Within rev-vdW-DF2, an ordered monolayer of the alkyne C14H26 (R-C≡CH → RCC* + ½ H2, R = dodecyl) on clean W(110) (surface density 4.04 molecules per nm², 2 in each cell) (remark: not checked against measurements) is found to have a reaction energy per molecule (from the uncoated surface and the gas, negative if favourable) of -4.67 eV, a reaction energy per area (from the uncoated surface and the gas, negative if favourable) of -18.9 eV/nm² and a work function of the uncoated surface of 5.07 eV.

A Ga atom (bonded to 5 O; to 4 O without the defect; 3.60 Å from the defect) at an O vacancy (charge 0; the missing O was bonded to 2 Ga and 1 Zn; nearest metals Zn at 1.4 Å, Ga at 1.6 Å, Ga at 2.6 Å, Ga at 3.2 Å and Zn at 3.5 Å) in amorphous InGaZnO4 (cooled at 3 K/ps) was studied in r2SCAN (remark: such values missed their lab check; a learned potential made the glass), where its quadrupole coupling C_Q of ⁷¹Ga equals 18.8 MHz and its field-gradient asymmetry η equals 0.73.

Within LDA, wurtzite GaN with La on 33.3% of the cation sites ((0001) film at +1% biaxial strain, one quasi-random Ga32La16N48 cell, single domain) (remark: the same calculation in r2SCAN+rVV10 missed its lab check) is found to have a piezoelectric constant d33,f of a clamped film (along its normal) of 7.77 pm/V.

Within ωB97M-V/SMD//B3LYP-D4, the Si–O bond-breaking reaction in H2SO4-assisted aqueous hydrolysis of a low-k organosilicate, modeled by the Si(CH3)3-OSiH3 cluster (associative mechanism, 3 additional explicit waters, preformed etchant complex at 1 mol/L) (remark: this method missed its lab check; the change with temperature is unreliable) is found to have a Gibbs energy barrier at 80 °C (largest rise from the reactants or any minimum reached first) of 96.8 kJ/mol, a log10 of the Eyring rate per bond in s⁻¹ (80 °C, 1 mol/L of preassociated etchant) of -1.5, a Gibbs energy barrier at 160 °C (largest rise from the reactants or any minimum reached first) of 110.7 kJ/mol and a log10 of the Eyring rate per bond in s⁻¹ (160 °C, 1 mol/L of preassociated etchant) of -0.4.

the gas-phase reaction AlHMe2 + NH3 → AlMe2(NH2) + H2 was studied in PBE0-D3(BJ) (remark: not checked against measurements), where its reaction enthalpy at 298 K equals -83.0 kJ/mol and its reaction entropy at 298 K and 1 bar equals -34 J/(mol K).

Within harmonic transition-state theory on rev-vdW-DF2, H loss from SiH2I2* to give SiHI2* and H* on the Si-terminated (210) facet of TiSi (axis convention b < c < a) (remark: this method missed its lab check on barriers; a bond is so stretched that an adsorbate may be little more than its pieces; it probably has a faster way to split) is found to have a log10 of the backward rate constant in s⁻¹ (300 °C, per site at unit coverages) of 9.0.

Within HSE06, a boron-on-gallium substitution in GaN (gallium nitride) (charge +1, spin 1/2, about C3v symmetry, nucleus: Ga with 4 N at 1.95 Å, 4.35 Å from the atom with the most spin, mean of 6 alike) (remark: the isotropic part lacks core polarization) is found to have an isotropic ⁶⁹Ga hyperfine coupling a of -5.71 MHz and an axial ⁶⁹Ga hyperfine coupling b (A∥ = a + 2b) of 0.79 MHz.

Within B2GP-PLYP-D3(BJ)//ωB97X-D3(BJ), the gas-phase dissociative ionization e⁻ + In(allyl)Me → In(allyl) + CH3⁺ + 2 e⁻ (remark: not checked against measurements; a structure keeps a stray imaginary mode) is found to have a thermochemical threshold energy at 0 K of 10.48 eV.

Within r2SCAN ΔSCF on r2SCAN+rVV10 geometries, an I atom (bonded to Hf, and to Ir of the surface; one of 3 alike) of intact adsorbed HfI4 on clean Ir(111) (areal coverage of 0.98 per square nanometer) (remark: not checked against measurements; partly dissociated, with a bond stretched by over 18%; at best metastable, as a reacted form is lower) is found to have a core-level I 3d5/2 binding-energy shift (relative to I bonded to Hf in gaseous HfI4, after adding the adsorbate-free surface's work function) of -1.17 eV, an initial-state part of the I 3d5/2 shift (relative to I bonded to Hf in gaseous HfI4, after adding the adsorbate-free surface's work function) of 1.19 eV and a final-state (screening) part of the I 3d5/2 shift (relative to I bonded to Hf in gaseous HfI4, after adding the adsorbate-free surface's work function) of -2.36 eV.

V_O defect in amorphous In-Ga oxide, In/Ga = 1/2 (site-averaged) was studied in HISS + transition-state theory with r2SCAN prefactors (remark: a learned potential made the glass; not checked against measurements), where its log10 of the lowest-barrier hop's rate per second (charge +2, the vacancy moves, at 100 °C) equals 2.4, its log10 of the lowest-barrier hop's rate per second (charge +2, the vacancy moves, at 250 °C) equals 5.2 and its log10 of the lowest-barrier hop's rate per second (charge +2, the vacancy moves, at 400 °C) equals 7.0.

Within LAK on r2SCAN geometries, a Zn atom (bonded to 4 O; to 3 O without the defect; 3.06 Å from the defect) at an O vacancy (charge 0; the missing O was bonded to 3 In and 1 Ga; nearest metals Ga at 1.7 Å, In at 2.2 Å, In at 2.5 Å, In at 2.6 Å and Zn at 3.1 Å) in In-Ga-Zn oxide (amorphous, 1:3:2 metal atomic ratio) (remark: such values missed their lab check; a learned potential made the glass) is found to have a quadrupole coupling C_Q of ⁶⁷Zn of 21.3 MHz.

a single adsorbed Mo atom on Mo(110) surface-alloyed with Si to 25% of the top layer was studied in r2SCAN+rVV10 (remark: not checked against measurements; the added element's arrangement is assumed), where its hopping diffusion barrier in the easiest direction equals 0.910 eV and its barrier for exchange with a surface atom equals 0.853 eV.

Within HSE06//r2SCAN+rVV10, initially bare m-HfO2(-111) at an oxygen replacement density of 5.3 nm⁻², with 2 Cl taking the place of each O (in-plane supercell area: 1.31 nm2) (remark: a rebuilt layer, which a real surface needn't reach) is found to have a shift of the vacuum level from the unmodified surface (against the potential deep in the slab) of 2.36 eV.

the transition state of the gas-phase reaction Si(CH3)3(NHSi(CH3)3) + cyclo[NHSiH2NHSiH2] → Si(CH3)3(cyclo[NSiH2NHSiH2]) + Si(CH3)3(NH2) (singlet path; second reactant: a molecular model of a silazane ring of two Si; surface modeled: silicon nitride) was studied in ωB97X-D3(BJ), where its magnitude of the imaginary frequency equals 233 cm-1 and its total Hirshfeld charge on the first reactant's atoms equals 0.33 e.

An O atom (neighbours Ga at 1.92 Å (which has 4 O), Zn at 1.99 Å (4 O), Zn at 2.01 Å (4 O), Zn at 2.07 Å (4 O); 2.55 Å from the defect) at an O vacancy (charge +2; the missing O was bonded to 4 Zn; nearest metals Zn at 2.2 Å, Zn at 2.3 Å, Zn at 2.5 Å, Zn at 2.6 Å and Zn at 2.7 Å) in amorphous In-Ga-Zn oxide (In:Ga:Zn = 1:3:6) was studied in LAK with a full core hole on r2SCAN geometries (remark: such values missed their lab check; a learned potential made the glass), where its shift of the onset of the O K-edge absorption (relative to the same atom without the defect) equals -0.42 eV and its shift of the centroid of the O K-edge absorption (relative to the same atom without the defect) equals 0.06 eV.

Within ωB97M-V//r2SCAN+rVV10, the reaction Ga* + 3 F* + 2 Hdmae(g) → Ga vacancy + GaF(dmae)2(g) + 2 HF(g) (dmae = 2-dimethylaminoethoxide) at a top Ga atom (originally bonded to 3 F and 2 O) on fluorinated β-Ga2O3(010) with 11.6 F/nm² (in-plane supercell area: 1.37 nm2) (remark: r2SCAN+rVV10 missed its lab check on which materials etch; the surface is metastable, as it has a lower form) is found to have an overall reaction energy per atom removed of 3.49 eV.

the gas-phase dissociative electron attachment e⁻ + Si(CH2Ph)(OMe)3 → Si(OMe)3 + CH2Ph⁻ was studied in ωB97M-V//ωB97X-D3(BJ) (remark: not checked against measurements), where its thermochemical threshold energy at 0 K equals 2.87 eV.

RhSn (space group P213) (r2SCAN structure) was studied in LAK, where its product ρλ of resistivity and mean free path (constant mean free path) equals 49.2 ×10⁻¹⁶ Ω m².

Within ωB97M-V//ωB97X-D3(BJ), gaseous RhHCl (name: chlorohydridorhodium) is found to have a Rh 4d share of the extra electron's orbital in the relaxed anion of 93 %, a Cl 3p share of the extra electron's orbital in the relaxed anion of 7 % and a root-mean-square radius of the extra electron's orbital in the relaxed anion of 1.2 Å.

the gas-phase reaction SiCl3(NC4H8) → SiCl3 + NC4H8 (NC4H8: pyrrolidino) was studied in a collision-limit estimate on ωB97M(2)//PBE0-D3(BJ) (remark: not checked against measurements), where its log10 of an upper bound on the high-pressure rate constant in s⁻¹ (200 °C) equals -26.2, its log10 of an upper bound on the high-pressure rate constant in s⁻¹ (300 °C) equals -18.2 and its log10 of an upper bound on the high-pressure rate constant in s⁻¹ (400 °C) equals -12.5.

Zr5Al3 (space group I4/mcm, No. 140) was studied in rev-vdW-DF2 (remark: only collinear orders in a small cell were searched), where its net magnetic moment per formula unit equals 0.54 μB and its largest atomic moment equals 0.11 μB.

La in place of Hf paired with a vacancy of O at the 180° domain wall on (100) in polar orthorhombic (Pca21) HfO2 (with the tetragonal pattern kept and the polar layers in register, charge +1, defect at (0, 0, 0) and (0.25, -0.25, 0.25) of the non-polar parent's cell, 3-fold O site, one defect per 51 Å² of wall) was studied in LDA on r2SCAN+rVV10 geometries (remark: not checked against measurements; the defect changes its form as the wall passes; the defect's form is only metastable; uncorrected for its images' field, which can attract the wall), where its size of its energy difference between the two domains equals 0.547 eV.

Within HSE06 on r2SCAN geometries, ZnO (P63mc) with Br on 6.25% of the O sites (2.6×10²¹ cm⁻³) (periodic array of neutral dopants, at the undoped r2SCAN lattice, no spin-orbit coupling) (remark: not checked against measurements) is found to have a Fermi level above the conduction band edge (undoped host with as many electrons in jellium) of 1.854 eV.

Within rev-vdW-DF2, CCHCHCHCO* → CHCHCHC* + CO* on Ni(111) (remark: not checked against measurements) is found to have a reaction energy (each species adsorbed separately) of -0.65 eV.